Simulation summary

formula	system	theory	remark	r(O-H) [Å]	r(O-S) [Å]	donated H-bond length (H···O) [Å]	height relative to the topmost heavy atom of the surface before adsorption [Å]
amorphous HfO2 with 6.7 OH per nm²	O atom (in a molecule with no bond to the surface; bonded to H and S; donating an H bond to O) of intact adsorbed MeSO3H, coverage 0.84 per nm²	r2SCAN+rVV10	one small patch, and a learned potential made the glass; at best metastable, as a reacted form is lower	1.04	1.56	1.51	-1.6